{"formula": "Mo(PF3)_ads → Mo_ads + PF3_ads on molybdenum (110)", "xc": "rev-vdW-DF2", "remark": "this method puts whole depositions too far uphill", "reaction energy for separately adsorbed reactants and products [eV]": 0.26}
{"formula": "CH3N(a) → CH3(a) + N(a) step on the TiN(100) slab with a terminating layer of N and Ti atoms", "xc": "RPBE//rev-vdW-DF2", "remark": "not checked against measurements", "reaction energy for separately adsorbed reactants and products [eV]": 1.45}
{"formula": "elementary step BHCl* + * → BCl* + H* on Rh(111)", "xc": "RPBE//rev-vdW-DF2", "remark": "not checked against measurements", "reaction energy for separately adsorbed reactants and products [eV]": -1.02}
{"formula": "hydroxylated monoclinic ZrO2(-111) with 4.5 bridging OH nm⁻²", "case": "reaction [C4H10O3P]H* + MoO2Cl2 → [C4H10O3P]MoO2Cl* + HCl at a full inhibitor layer of butylphosphonic acid (bound by BuPO3H2 + OH* → PC4H10O3* + H2O; 4.5 per nm²), 1.33 nm² periodic slab model", "xc": "r2SCAN+rVV10", "remark": "not checked against measurements; a chelated product may be lower; the reference layer relaxed to a lower form", "reaction energy with the products still adsorbed, referenced to the separated reactants [eV]": -0.31}
{"formula": "the reaction SiH2N(C(CH3)(NCH3))(CH3)* → SiHN(C(CH3)(NCH3))(CH3)* + H* on Ru/Si-terminated CsCl-type RuSi(110)", "xc": "RPBE//rev-vdW-DF2", "remark": "not checked against measurements", "reaction energy for separately adsorbed reactants and products [eV]": 0.19}
{"formula": "RuO3(OH)* dissociation into RuO3* and OH* on Ru(10-15)", "xc": "optB88-vdW//rev-vdW-DF2", "remark": "this method puts whole depositions too far uphill", "reaction energy for separately adsorbed reactants and products [eV]": -0.64}
{"formula": "Si(111), with one H on each top Si atom", "case": "etch step (*Si)SiHCl2 → *SiH + SiCl2(g) (SiCl2 leaving), 1.15 nm² cell", "xc": "rev-vdW-DF2//r2SCAN+rVV10", "remark": "r2SCAN+rVV10 missed its lab check on desorption", "ΔE_rxn (to separated products) [eV]": 1.75, "E_des of the gaseous product [eV]": 0.35}
{"formula": "bare silicon (001) wafer surface, 2×1 reconstructed", "case": "reaction SiH2Cl2(g) → SiHCl2* + H* (dissociative adsorption) at neighbouring atoms of two dimers in one row (bare Ge and bare Ge), 2.36 nm² simulation cell", "xc": "r2SCAN+rVV10", "remark": "not checked against measurements; a state with two lone dangling bonds may have a lower, spin-polarized form", "reaction energy from separated reactants to product [eV]": -1.68}
{"formula": "the reaction Al(CH3)3* → Al(CH3)2* + CH3* on Al/Ni-terminated NiAl(110) precovered with 7.5 Cl per nm²", "case": "0.94 nm² cell", "xc": "RPBE//rev-vdW-DF2", "remark": "this method puts whole depositions too far uphill; the layer rearranges into a higher form than its reference, and a lower one may exist", "reaction energy for separately adsorbed reactants and products [eV]": 0.14}
{"formula": "*CH3CH2OH + *Br → *CH3CH2O + *HBr on W(110)", "xc": "optB88-vdW//rev-vdW-DF2", "remark": "not checked against measurements", "reaction energy for separately adsorbed reactants and products [eV]": 0.94}
{"formula": "reaction between adsorbed Al(N(CH3)2)3 and adsorbed CuI that yields adsorbed Al(N(CH3)2)3I and an adsorbed Cu atom on the Al-terminated (001) surface of θ-CuAl2", "xc": "rev-vdW-DF2", "remark": "this method puts whole depositions too far uphill; the surface itself rearranges", "reaction energy for separately adsorbed reactants and products [eV]": 0.10}
{"formula": "Ir(acac)(CO)2* → Ir(CO)2* + acac* on Ir(111)", "case": "acac: acetylacetonate", "xc": "RPBE//rev-vdW-DF2", "remark": "this method puts whole depositions too far uphill", "reaction energy for separately adsorbed reactants and products [eV]": 0.48}
{"formula": "a-Si3N4 surface bearing 4.3 NH2 groups and 4.3 NH groups per nm²", "case": "reaction N-H* + HfCpCl3 → N-HfCl3* + CpH (HfCpCl3 = trichloro(cyclopentadienyl)hafnium), 1.16 nm² periodic slab model", "xc": "optB88-vdW//r2SCAN+rVV10", "remark": "not checked against measurements; its edge-sharing tetrahedra may be unusually reactive; one patch of a glass that a learned potential made; the slab has a lower form", "reaction energy with the products still adsorbed, referenced to the separated reactants [eV]": -0.93, "ΔE_r for non-interacting reactants going to non-interacting products [eV]": -0.39, "energy of desorption of the volatile product [eV]": 0.54}
{"formula": "amorphous SiO2 with 4.1 OH per nm²", "case": "reaction O-H* + O-SiH2(NEt2)* → (O)2SiH2* + HNEt2 (later ligand exchange; following O-H* + SiH2(NEt2)2 → O-SiH2(NEt2)* + HNEt2; the grafted Si is bonded to one O of the surface), 1.45 nm² cell", "xc": "ωB97M-V//r2SCAN+rVV10 with a CCSD(T) cluster correction", "remark": "not checked against measurements; may be largely strain; one patch of a glass that a learned potential made", "ΔE_rxn (separated products) [eV]": 0.21, "energy of reaction to the adsorbed products (desorption not included) [eV]": -0.38, "energy required to desorb the gaseous product [eV]": 0.59}
{"formula": "decomposition of adsorbed SiHCH2CHCH2 to adsorbed CH2CHCH2 and adsorbed SiH on Co/Si-terminated CoSi(100)", "xc": "RPBE//rev-vdW-DF2", "remark": "not checked against measurements", "reaction energy for separately adsorbed reactants and products [eV]": 0.32}
{"formula": "elementary step OCHNCHO* + * → OCHNCO* + H* on Cu(111)", "xc": "optB88-vdW//rev-vdW-DF2", "remark": "not checked against measurements", "reaction energy for separately adsorbed reactants and products [eV]": 1.01}
{"formula": "amorphous TiO2 with 4.1 OH per nm²", "case": "reaction [C4H9S]* + TiCl4 → Cl* + [C4H9S]TiCl3 at a full inhibitor layer of butanethiol (bound by BuSH + OH* → C4H9S* + H2O; 2.7 per nm²), less one molecule per cell,, 1.46 nm² cell", "xc": "r2SCAN+rVV10", "remark": "not checked against measurements; one patch of a glass that a learned potential made", "ΔE_r for non-interacting reactants going to non-interacting products [eV]": 0.24}
{"formula": "SiCl2N(CH3)2* → SiClN(CH3)2* + Cl* on the Si-terminated NbSi2(10-12) surface", "xc": "rev-vdW-DF2", "remark": "not checked against measurements", "reaction energy for separately adsorbed reactants and products [eV]": -0.35}
{"formula": "amorphous HfO2 with 6.7 OH/nm²", "case": "reaction [C4H10O3P]H* + HfCp(NMe2)3 → [C4H10O3P]Hf(C5H5)(NMe2)2* + HNMe2 (HfCp(NMe2)3 = (cyclopentadienyl)tris(dimethylamido)hafnium) at a full inhibitor layer of butylphosphonic acid (bound by BuPO3H2 + OH* → PC4H10O3* + H2O; 3.3 per nm²), 1.19 nm² periodic slab model", "xc": "HSE06-D3(BJ)//r2SCAN+rVV10", "remark": "not checked against measurements; one patch of a glass that a learned potential made", "reaction energy with the products still adsorbed, referenced to the separated reactants [eV]": -0.71, "ΔE_r for non-interacting reactants going to non-interacting products [eV]": -0.77}
{"formula": "reaction SiI3CH2CHCH2* → CH2CHCH2* + SiI3* on Ni-terminated δ-Ni2Si(100) (axes b < a < c)", "xc": "rev-vdW-DF2", "remark": "not checked against measurements", "reaction energy for separately adsorbed reactants and products [eV]": -1.24}
{"formula": "silicon-rich a-SiN:H ([H] = 13 at.%, cell composition Si52N56H16)", "case": "reaction Si-H + HF → Si-F + H2 of one molecule with one Si-H bond, mean value for 3 representative bonds", "xc": "rev-vdW-DF2 on r2SCAN+rVV10 geometries", "remark": "the same calculation in r2SCAN+rVV10 missed its lab check on reaction energies; the glass is a bond-switching model", "reaction energy E_rxn (w.r.t. the isolated molecule and bare glass, by-product outgassed, negative if downhill) [eV]": -1.27}
{"formula": "reaction Ta(N(CH3)2)2(NH2)* + H* → Ta(N(CH3)2)(NH2)* + HN(CH3)2* on N-terminated ε-TaN(10-11)", "xc": "RPBE//rev-vdW-DF2", "remark": "this method puts whole depositions too far uphill", "reaction energy for separately adsorbed reactants and products [eV]": 0.52}
{"formula": "the reaction SiN* → N* + Si* on Si-terminated MnP-type RhSi(011) (axes b < a < c)", "xc": "optB88-vdW//rev-vdW-DF2", "remark": "not checked against measurements", "reaction energy for separately adsorbed reactants and products [eV]": 0.78}